First-principles data

formula & space group & functional & result \\
\hline
T-Al$_{18}$Mn$_{2}$Mg$_{3}$ & - & r²SCAN & single-axis rms displacement u$_{rms}$ (Mg, 298 K) 0.110 Å; single-axis rms displacement u$_{rms}$ (Mn, 298 K) 0.071 Å; single-axis rms displacement u$_{rms}$ (Al, 298 K) 0.088 Å \\
Cu$_{2}$P$_{7}$ & C2/m & r²SCAN & single-axis rms displacement u$_{rms}$ (Cu, 298 K) 0.091 Å; single-axis rms displacement u$_{rms}$ (P, 298 K) 0.078 Å \\
CaLa2Te4 & P2/m & r²SCAN+rVV10 & single-axis rms displacement u$_{rms}$ (Ca, 298 K) 0.113 Å; single-axis rms displacement u$_{rms}$ (La, 298 K) 0.106 Å; single-axis rms displacement u$_{rms}$ (Te, 298 K) 0.110 Å \\
Ba$_{2}$HoB$_{2}$O$_{6}$Cl & P2$_{1}$/m & r²SCAN & single-axis rms displacement u$_{rms}$ (Ba, 298 K) 0.098 Å; single-axis rms displacement u$_{rms}$ (Ho, 298 K) 0.072 Å; single-axis rms displacement u$_{rms}$ (B, 298 K) 0.083 Å; single-axis rms displacement u$_{rms}$ (O, 298 K) 0.103 Å; single-axis rms displacement u$_{rms}$ (Cl, 298 K) 0.142 Å \\
La5Mo2O12 & P1 & r²SCAN+U & single-axis rms displacement u$_{rms}$ (La, 298 K) 0.070 Å; single-axis rms displacement u$_{rms}$ (Mo, 298 K) 0.067 Å; single-axis rms displacement u$_{rms}$ (O, 298 K) 0.085 Å \\
Mo$_{2}$MgBa$_{3}$O$_{9}$ & C2 & r²SCAN+U & single-axis rms displacement u$_{rms}$ (Ba, 298 K) 0.076 Å; single-axis rms displacement u$_{rms}$ (Mg, 298 K) 0.073 Å; single-axis rms displacement u$_{rms}$ (Mo, 298 K) 0.055 Å; single-axis rms displacement u$_{rms}$ (O, 298 K) 0.082 Å \\
CuBSeS & I2$_{1}$2$_{1}$2$_{1}$ & r²SCAN & single-axis rms displacement u$_{rms}$ (Cu, 298 K) 0.101 Å; single-axis rms displacement u$_{rms}$ (B, 298 K) 0.079 Å; single-axis rms displacement u$_{rms}$ (Se, 298 K) 0.072 Å; single-axis rms displacement u$_{rms}$ (S, 298 K) 0.073 Å \\
InAgSiSe$_{4}$ & I$\bar{4}$ & r²SCAN+rVV10 & single-axis rms displacement u$_{rms}$ (Ag, 298 K) 0.171 Å; single-axis rms displacement u$_{rms}$ (In, 298 K) 0.124 Å; single-axis rms displacement u$_{rms}$ (Si, 298 K) 0.114 Å; single-axis rms displacement u$_{rms}$ (Se, 298 K) 0.129 Å \\
CuYBaTe$_{3}$ & Cmcm & r²SCAN+rVV10 & single-axis rms displacement u$_{rms}$ (Ba, 298 K) 0.121 Å; single-axis rms displacement u$_{rms}$ (Y, 298 K) 0.104 Å; single-axis rms displacement u$_{rms}$ (Cu, 298 K) 0.140 Å; single-axis rms displacement u$_{rms}$ (Te, 298 K) 0.103 Å \\
Bi$_{2}$Pt$_{4}$Ti$_{3}$Sb$_{2}$ & I$\bar{4}$2m & r²SCAN & single-axis rms displacement u$_{rms}$ (Ti, 298 K) 0.072 Å; single-axis rms displacement u$_{rms}$ (Pt, 298 K) 0.073 Å; single-axis rms displacement u$_{rms}$ (Bi, 298 K) 0.078 Å; single-axis rms displacement u$_{rms}$ (Sb, 298 K) 0.073 Å \\
GaRuSbO6 & P42nm & r²SCAN & single-axis rms displacement u$_{rms}$ (Ga, 298 K) 0.058 Å; single-axis rms displacement u$_{rms}$ (Ru, 298 K) 0.047 Å; single-axis rms displacement u$_{rms}$ (Sb, 298 K) 0.049 Å; single-axis rms displacement u$_{rms}$ (O, 298 K) 0.068 Å \\
GeSiO4 & I-4 & r²SCAN & single-axis rms displacement u$_{rms}$ (Ge, 298 K) 0.088 Å; single-axis rms displacement u$_{rms}$ (Si, 298 K) 0.088 Å; single-axis rms displacement u$_{rms}$ (O, 298 K) 0.115 Å \\
Th2Pd2In & P4/mbm & r²SCAN & single-axis rms displacement u$_{rms}$ (Th, 298 K) 0.086 Å; single-axis rms displacement u$_{rms}$ (Pd, 298 K) 0.100 Å; single-axis rms displacement u$_{rms}$ (In, 298 K) 0.103 Å \\
BaNiSe$_{2}$O$_{6}$ & C2/c & r²SCAN+U & single-axis rms displacement u$_{rms}$ (Ba, 298 K) 0.111 Å; single-axis rms displacement u$_{rms}$ (Ni, 298 K) 0.130 Å; single-axis rms displacement u$_{rms}$ (Se, 298 K) 0.100 Å; single-axis rms displacement u$_{rms}$ (O, 298 K) 0.131 Å \\
IrZnF$_{6}$ & R$\bar{3}$ & r²SCAN & single-axis rms displacement u$_{rms}$ (Zn, 298 K) 0.110 Å; single-axis rms displacement u$_{rms}$ (Ir, 298 K) 0.094 Å; single-axis rms displacement u$_{rms}$ (F, 298 K) 0.128 Å \\
GaZnAgF$_{6}$ & P$\bar{3}$1c & r²SCAN & single-axis rms displacement u$_{rms}$ (Ag, 298 K) 0.130 Å; single-axis rms displacement u$_{rms}$ (Zn, 298 K) 0.121 Å; single-axis rms displacement u$_{rms}$ (Ga, 298 K) 0.111 Å; single-axis rms displacement u$_{rms}$ (F, 298 K) 0.140 Å \\
RbAgThSe3 & Cmcm & r²SCAN+rVV10 & single-axis rms displacement u$_{rms}$ (Rb, 298 K) 0.150 Å; single-axis rms displacement u$_{rms}$ (Ag, 298 K) 0.132 Å; single-axis rms displacement u$_{rms}$ (Th, 298 K) 0.093 Å; single-axis rms displacement u$_{rms}$ (Se, 298 K) 0.107 Å \\
Zn$_{2}$Na$_{2}$O$_{3}$ & P4$_{3}$2$_{1}$2 & r²SCAN & single-axis rms displacement u$_{rms}$ (Na, 298 K) 0.117 Å; single-axis rms displacement u$_{rms}$ (Zn, 298 K) 0.089 Å; single-axis rms displacement u$_{rms}$ (O, 298 K) 0.099 Å \\
PtS2 & Fd-3m & r²SCAN & single-axis rms displacement u$_{rms}$ (Pt, 298 K) 0.074 Å; single-axis rms displacement u$_{rms}$ (S, 298 K) 0.086 Å \\
NiLaP & P6$_{3}$/mmc & r²SCAN & single-axis rms displacement u$_{rms}$ (La, 298 K) 0.080 Å; single-axis rms displacement u$_{rms}$ (Ni, 298 K) 0.086 Å; single-axis rms displacement u$_{rms}$ (P, 298 K) 0.080 Å \\
Ir$_{7}$Ta & Fm$\bar{3}$m & r²SCAN & single-axis rms displacement u$_{rms}$ (Ta, 298 K) 0.049 Å; single-axis rms displacement u$_{rms}$ (Ir, 298 K) 0.049 Å \\
Mn$_{2}$Ba$_{4}$O$_{7}$ & Cmce & r²SCAN+U & single-axis rms displacement u$_{rms}$ (Ba, 298 K) 0.080 Å; single-axis rms displacement u$_{rms}$ (Mn, 298 K) 0.067 Å; single-axis rms displacement u$_{rms}$ (O, 298 K) 0.091 Å \\
RbMgScCl6 & P-31c & r²SCAN+rVV10 & single-axis rms displacement u$_{rms}$ (Rb, 298 K) 0.174 Å; single-axis rms displacement u$_{rms}$ (Mg, 298 K) 0.159 Å; single-axis rms displacement u$_{rms}$ (Sc, 298 K) 0.153 Å; single-axis rms displacement u$_{rms}$ (Cl, 298 K) 0.195 Å \\
MgZn2-type Cd$_{2}$Yb & - & r²SCAN & single-axis rms displacement u$_{rms}$ (Yb, 298 K) 0.109 Å; single-axis rms displacement u$_{rms}$ (Cd, 298 K) 0.111 Å \\
SbBO$_{4}$ & I4$_{1}$/amd & r²SCAN & single-axis rms displacement u$_{rms}$ (Sb, 298 K) 0.047 Å; single-axis rms displacement u$_{rms}$ (B, 298 K) 0.060 Å; single-axis rms displacement u$_{rms}$ (O, 298 K) 0.065 Å \\
Ruddlesden-Popper Zr$_{2}$Ba$_{3}$S$_{7}$ & P4$_{2}$/mnm & r²SCAN+rVV10 & single-axis rms displacement u$_{rms}$ (Ba, 298 K) 0.130 Å; single-axis rms displacement u$_{rms}$ (Zr, 298 K) 0.091 Å; single-axis rms displacement u$_{rms}$ (S, 298 K) 0.134 Å \\
Rh$_{4}$Mg$_{8}$B & Fd$\bar{3}$m & r²SCAN & single-axis rms displacement u$_{rms}$ (Mg, 298 K) 0.104 Å; single-axis rms displacement u$_{rms}$ (Rh, 298 K) 0.091 Å; single-axis rms displacement u$_{rms}$ (B, 298 K) 0.102 Å \\
BeHgS$_{2}$ & Pna2$_{1}$ & r²SCAN & single-axis rms displacement u$_{rms}$ (Hg, 298 K) 0.131 Å; single-axis rms displacement u$_{rms}$ (Be, 298 K) 0.099 Å; single-axis rms displacement u$_{rms}$ (S, 298 K) 0.093 Å \\
Fe$_{2}$CuAgO$_{4}$ & P$\bar{6}$m2 & r²SCAN+U & single-axis rms displacement u$_{rms}$ (Ag, 298 K) 0.094 Å; single-axis rms displacement u$_{rms}$ (Cu, 298 K) 0.112 Å; single-axis rms displacement u$_{rms}$ (Fe, 298 K) 0.073 Å; single-axis rms displacement u$_{rms}$ (O, 298 K) 0.076 Å \\
potassium μ-oxo-bis(pentachlororuthenate(IV)) (K$_{4}$Ru$_{2}$OCl$_{10}$) & I4/mmm & r²SCAN+rVV10 & single-axis rms displacement u$_{rms}$ (K, 298 K) 0.172 Å; single-axis rms displacement u$_{rms}$ (Ru, 298 K) 0.108 Å; single-axis rms displacement u$_{rms}$ (O, 298 K) 0.110 Å; single-axis rms displacement u$_{rms}$ (Cl, 298 K) 0.147 Å \\
InGeNbO$_{6}$ & P4$_{2}$nm & r²SCAN & single-axis rms displacement u$_{rms}$ (In, 298 K) 0.064 Å; single-axis rms displacement u$_{rms}$ (Ge, 298 K) 0.058 Å; single-axis rms displacement u$_{rms}$ (Nb, 298 K) 0.057 Å; single-axis rms displacement u$_{rms}$ (O, 298 K) 0.073 Å \\
ZrO2 & Pca21 & r²SCAN & single-axis rms displacement u$_{rms}$ (Zr, 298 K) 0.055 Å; single-axis rms displacement u$_{rms}$ (O, 298 K) 0.071 Å \\